Simulation summary

Calculations on dissolved Ag in TiC [Fm-3m, cubic] (rich limits from the elemental reference phases or the onset of spontaneous vacancy formation, neglecting secondary compound phases) with RPBE on r2SCAN geometries (remark: the same calculation in r2SCAN missed its lab check; this route is in doubt) yield a Q (V_Ti mechanism, equilibrium, Ti-rich, from the most stable site) of 8.88 eV and an equilibrium activation energy for diffusion by the Ti vacancy mechanism, relative to its most stable site (C-rich limit) of 7.38 eV. Calculations on the gas-phase dissociative electron attachment e⁻ + Pd(allyl)H → Pd(allyl)⁻ (rearranged) + H with B2GP-PLYP-D3(BJ)//ωB97X-D3(BJ) (remark: not checked against measurements) yield a thermodynamic threshold energy at 0 K of 1.69 eV. With r2SCAN+rVV10, we obtain for TiCl4 adsorbed on fluorinated rutile TiO2(110) with 5.2 terminal and 5.2 bridging F per nm² (molecular adsorption, coverage 0.87 nm⁻²) (remark: the surface is metastable, as it has a lower form) a surface deformation energy of 0.01 eV, a ΔE_def of the adsorbate of 0.02 eV, an interaction energy between the distorted adsorbate and distorted surface of -0.41 eV, a change in nonlocal dispersion energy on adsorption of -0.29 eV, a ZPE change on adsorption of 0.01 eV and a highest harmonic ν̃ of the adsorbate of 499 cm^-1. Calculations on c-CH2CHCHCHCHCHCHCH/Cu(111) with optB88-vdW//rev-vdW-DF2 (remark: the same calculation in rev-vdW-DF2 missed its lab check) yield an energy of formation from CH4(g) and H2(g) of 8.64 eV. Calculations on the gas-phase dissociative ionization e⁻ + pyrrolidine → C4H8N⁺ (SMILES [CH]1CCCN1) + H + 2 e⁻ with CCSD(T)//ωB97X-D3(BJ) yield a thermodynamic threshold energy at 0 K of 9.09 eV. With DFT-r2SCAN, we obtain for B-doped wurtzite Al0.67Sc0.33N with B on 8.33% of cation sites ((0001)-oriented film at -1% biaxial strain, single Al28Sc16B4N48 special quasirandom structure) (remark: not checked against measurements) a longitudinal acoustic velocity along c (open circuit) of 8.38 km s⁻¹. Calculations on the gas-phase ion-pair formation e⁻ + Sn(allyl)Me3 → Sn(allyl)Me2⁺ + CH3⁻ + e⁻ with PBE0-D3(BJ)//ωB97X-D3(BJ) (remark: not checked against measurements) yield a thermodynamic threshold energy at 0 K of 9.00 eV. With DFT-r2SCAN, we obtain for Y on Si's site in ZrSiO4 [I41/amd] (remark: this charge state isn't settled) a local magnetic moment on the Y atom in charge state +2, within its PAW sphere of -0.01 μB. Calculations on the gas-phase reaction IrCp(CO)(SMe2) → IrCp(CO) + Me2S with a collision-limit estimate on r2SCAN-D4//PBE0-D3(BJ) (remark: not checked against measurements; a ground state's spin is unsure) yield a log10(k∞,max/s⁻¹) at 200 °C of -2.7, a log10(k∞,max/s⁻¹) at 300 °C of 1.2 and a log10(k∞,max/s⁻¹) at 400 °C of 4.0. Calculations on orthorhombic antipolar ZrO2 (space group No. 61, Pbca) containing germanium on 6.25% of its cation sites (epitaxially strained to the (001) plane of the polar phase at +1% biaxial strain, in its own lowest-energy orientation, single Zr30Ge2O64 SQS) with DFT-r2SCAN (remark: not checked against measurements) yield a min(a_pc, b_pc, c_pc) of 4.977 Å, an intermediate pseudocubic lattice parameter of 5.104 Å and a largest pseudocubic lattice parameter of 5.372 Å. Calculations on the reaction SiCl(CH3)3* → SiCl(CH3)2* + CH3* on Ru(0001) with RPBE//rev-vdW-DF2 (remark: only an estimate, as no saddle converged; further bonds break past the saddle) yield an apparent activation energy relative to the gas-phase reactant of 1.76 eV. With DFT-r2SCAN, we obtain for an O vacancy near the interface of SiO2 on Si0.5Ge0.5(001) strained to Si (2.1 Å into the amorphous SiO2 from interface 2, at a site bonded to 2 Si) (remark: one site in one model; shallow levels aren't counted) a stable charge state for E_F from E_V to E_C in Si0.5Ge0.5 of 0.00 e. Calculations on Ga-doped wurtzite Al0.75Sc0.25N with Ga on 8.33% of cation sites ((0001)-oriented film at 0% biaxial strain, single Al32Sc12Ga4N48 special quasirandom structure) with r2SCAN+rVV10 yield a unit-cell volume per cation site of 22.62 Å3, a c/a axial ratio of 1.559, a ū (cell-averaged internal parameter) of 0.3895 and a mean in-plane stress (tensile positive) of 0.0 GPa. With r2SCAN on r2SCAN+rVV10 geometries, we obtain for the reaction Ge-O + HF → Ge-F + H-O of one molecule with one Ge-O bond in glassy GeO2 (one bond selected for low E_TS, r = 1.76 Å, CN(attacked Ge) = 4 O, CN(leaving O) = 2 Ge, θ(Ge–O–Ge) = 110°) (remark: the same calculation in r2SCAN+rVV10 missed its lab check on reaction energies; a learned potential made the glass; the attacked bond doesn't fully break) an energy change on reaction, starting from the free gas and the gas-free glass (negative when favoured) of -0.53 eV. With r2SCAN-D4//ωB97X-D3(BJ), we obtain for the gas-phase reaction between InF3 and CH3 yielding InF2 and CH3F by abstraction (remark: the same calculation in ωB97M-V missed its lab check on activation energies) a 298 K activation enthalpy for the doublet channel measured from the separated-reactant asymptote of 36.6 kJ mol⁻¹. Calculations on gaseous AlMeI (name: iodo(methyl)aluminium) with CCSD(T)//ωB97X-D3(BJ) (remark: not checked against measurements) yield a vertical IE of 7.50 eV, a vertical first electron affinity of 1.34 eV, an adiabatic electron affinity (AEA) of 1.85 eV and an anion vertical detachment energy of 2.21 eV.